Formula; Space group; System; measured; Method; Remark; Result
tetragonal RbBr2Cl; P4/mmm; -; -; PET-MAD-S 1.6 (machine-learned potential); -; "second-order elastic constant C11 17.90 GPa; second-order elastic constant C12 9.96 GPa; second-order elastic constant C13 0.85 GPa; second-order elastic constant C33 52.13 GPa; second-order elastic constant C44 -1.70 GPa"
cubic CoPt; Pm-3m; -; -; PBEsol; doubtful: the cell is unstable against strain in DFT; "second-order elastic constant C11 129.7 GPa; second-order elastic constant C12 299.0 GPa; second-order elastic constant C44 143.6 GPa"
tetragonal RbBr2I; P4/mmm; -; -; PBEsol; -; "second-order elastic constant C11 10.30 GPa; second-order elastic constant C12 6.24 GPa; second-order elastic constant C13 -0.45 GPa; second-order elastic constant C33 57.81 GPa; second-order elastic constant C44 -1.40 GPa"
rhombohedral Bi3AlO6; R3; -; -; MACE-MPA-0 (machine-learned potential); -; "second-order elastic constant C11 125.1 GPa; second-order elastic constant C12 109.4 GPa; second-order elastic constant C13 43.84 GPa; second-order elastic constant C33 92.40 GPa; second-order elastic constant C44 13.90 GPa"
cubic AgCu2Ti; F-43m; -; -; SevenNet-0 (machine-learned potential); -; "second-order elastic constant C11 104.2 GPa; second-order elastic constant C12 130.6 GPa; second-order elastic constant C44 21.22 GPa"
BVC2; R3m; -; -; MACE-MPA-0 (machine-learned potential); -; "second-order elastic constant C11 283.0 GPa; second-order elastic constant C12 128.8 GPa; second-order elastic constant C13 100.4 GPa; second-order elastic constant C33 321.4 GPa; second-order elastic constant C44 -22.89 GPa"
trigonal TaSi3C2Ge2; P3m1; -; -; PET-MAD-S 1.6 (machine-learned potential); -; "second-order elastic constant C11 207.3 GPa; second-order elastic constant C12 118.1 GPa; second-order elastic constant C13 113.0 GPa; second-order elastic constant C33 112.4 GPa; second-order elastic constant C44 -96.14 GPa"
cubic AuCu2Ti; F-43m; -; -; EAM (force field); -; "second-order elastic constant C11 92.82 GPa; second-order elastic constant C12 110.7 GPa; second-order elastic constant C44 55.58 GPa"
tetragonal GeLaYO4; I4mm; -; -; SevenNet-0 (machine-learned potential); -; "second-order elastic constant C11 170.5 GPa; second-order elastic constant C12 66.34 GPa; second-order elastic constant C13 5.31 GPa; second-order elastic constant C33 124.1 GPa; second-order elastic constant C44 -50.03 GPa"
body-centered cubic titanium; -; -; -; optB88-vdW; doubtful; "second-order elastic constant C11 97.47 GPa; second-order elastic constant C12 117.0 GPa; second-order elastic constant C44 35.62 GPa"
cubic lanthanum mononitride; Fm-3m; on the lattice of TmN; -; SevenNet-l3i5 (machine-learned potential); -; "second-order elastic constant C11 460.6 GPa; second-order elastic constant C12 104.5 GPa; second-order elastic constant C44 -10.45 GPa"
InBN2; P3m1; -; -; PBEsol; doubtful: the cell is unstable against strain in DFT; "second-order elastic constant C11 31.29 GPa; second-order elastic constant C12 329.9 GPa; second-order elastic constant C13 110.1 GPa; second-order elastic constant C33 563.1 GPa; second-order elastic constant C44 49.02 GPa"
Pb2SbI; P3m1; -; -; PET-MAD-S 1.6 (machine-learned potential); -; "second-order elastic constant C11 31.60 GPa; second-order elastic constant C12 15.83 GPa; second-order elastic constant C13 15.66 GPa; second-order elastic constant C33 31.78 GPa; second-order elastic constant C44 -4.38 GPa"
face-centered cubic elemental antimony; -; -; -; PET-OMat-S (machine-learned potential); -; "second-order elastic constant C11 46.65 GPa; second-order elastic constant C12 61.47 GPa; second-order elastic constant C44 4.59 GPa"
palladium; -; -; C11 227 GPa (cubic, single crystal, 298 K, adiabatic), C12 176 GPa (fcc, 298 K), C44 70.8 GPa (fcc, single crystal); GFN1-xTB (tight binding); -; "second-order elastic constant C11 149.6 GPa; second-order elastic constant C12 151.3 GPa; second-order elastic constant C44 17.18 GPa"
rhombohedral InSbSe2Te; R3m; -; -; SevenNet-0+D3(BJ) (machine-learned potential); -; "second-order elastic constant C11 48.30 GPa; second-order elastic constant C12 49.72 GPa; second-order elastic constant C13 27.50 GPa; second-order elastic constant C33 52.16 GPa; second-order elastic constant C44 4.86 GPa"
tetragonal Ba2HfSi2O8; P4bm; -; -; MACE-MPA-0 (machine-learned potential); -; "second-order elastic constant C11 188.4 GPa; second-order elastic constant C12 72.81 GPa; second-order elastic constant C13 49.76 GPa; second-order elastic constant C33 83.76 GPa; second-order elastic constant C44 -11.62 GPa"
AuPdPtSn; F-43m; -; -; MACE-MPA-0 (machine-learned potential); -; "second-order elastic constant C11 128.1 GPa; second-order elastic constant C12 157.2 GPa; second-order elastic constant C44 51.09 GPa"
hexagonal Ti12Pb2TlSn; P-6m2; -; -; MACE-MPA-0 (machine-learned potential); -; "second-order elastic constant C11 130.6 GPa; second-order elastic constant C12 145.8 GPa; second-order elastic constant C13 73.09 GPa; second-order elastic constant C33 189.2 GPa; second-order elastic constant C44 7.61 GPa"
fcc columbium; -; -; -; PBEsol; doubtful: the cell is unstable against strain in DFT; "second-order elastic constant C11 -28.50 GPa; second-order elastic constant C12 276.5 GPa; second-order elastic constant C44 -64.13 GPa"
trigonal Mg2SbCl; P3m1; -; -; PET-OMat-S (machine-learned potential); -; "second-order elastic constant C11 6.18 GPa; second-order elastic constant C12 80.30 GPa; second-order elastic constant C13 16.83 GPa; second-order elastic constant C33 58.52 GPa; second-order elastic constant C44 -21.59 GPa"
rhombohedral La5LuO9; R3; -; -; MACE-MPA-0 (machine-learned potential); -; "second-order elastic constant C11 164.8 GPa; second-order elastic constant C12 114.1 GPa; second-order elastic constant C13 57.58 GPa; second-order elastic constant C33 115.7 GPa; second-order elastic constant C44 37.97 GPa"
B2 NbRu; -; -; -; PBE; doubtful: the cell is unstable against strain in DFT; "second-order elastic constant C11 141.5 GPa; second-order elastic constant C12 282.5 GPa; second-order elastic constant C44 71.81 GPa"
NbMo3; Pm-3m; -; -; MACE-MPA-0 (machine-learned potential); doubtful: the cell is unstable against strain in DFT; "second-order elastic constant C11 65.95 GPa; second-order elastic constant C12 262.4 GPa; second-order elastic constant C44 -59.36 GPa"
rhombohedral TiWCSi; R3m; -; -; PET-OMat-S (machine-learned potential); -; "second-order elastic constant C11 224.2 GPa; second-order elastic constant C12 123.2 GPa; second-order elastic constant C13 159.3 GPa; second-order elastic constant C33 257.1 GPa; second-order elastic constant C44 -16.74 GPa"
cubic Cu2AuBi; F-43m; -; -; PET-MAD-S 1.6 (machine-learned potential); -; "second-order elastic constant C11 84.93 GPa; second-order elastic constant C12 105.0 GPa; second-order elastic constant C44 -74.82 GPa"
rhombohedral CdAg4Sb2; R-3m; -; -; PET-MAD-S 1.6 (machine-learned potential); -; "second-order elastic constant C11 81.74 GPa; second-order elastic constant C12 87.41 GPa; second-order elastic constant C13 43.55 GPa; second-order elastic constant C33 64.12 GPa; second-order elastic constant C44 2.73 GPa"
tetragonal BiAlSb2; P-4m2; -; -; revPBE; doubtful: the cell is unstable against strain in DFT; "second-order elastic constant C11 45.43 GPa; second-order elastic constant C12 23.37 GPa; second-order elastic constant C13 31.54 GPa; second-order elastic constant C33 56.52 GPa; second-order elastic constant C44 -15.44 GPa"
cubic RuNiSi; F-43m; -; -; PET-OMat-S (machine-learned potential); -; "second-order elastic constant C11 194.1 GPa; second-order elastic constant C12 181.7 GPa; second-order elastic constant C44 -3.76 GPa"
rock-salt MgS; Fm-3m; -; -; CHGNet 0.3.0 (machine-learned potential); -; "second-order elastic constant C11 118.6 GPa; second-order elastic constant C12 52.81 GPa; second-order elastic constant C44 -3.04 GPa"
cubic MnLi2Sn; Fm-3m; -; -; PBE; -; "second-order elastic constant C11 47.11 GPa; second-order elastic constant C12 36.06 GPa; second-order elastic constant C44 53.19 GPa; νH 0.257"
trigonal AgCu2Al; P3m1; -; -; EAM (force field); -; "second-order elastic constant C11 136.5 GPa; second-order elastic constant C12 90.68 GPa; second-order elastic constant C13 67.30 GPa; second-order elastic constant C33 127.1 GPa; second-order elastic constant C44 4.00 GPa"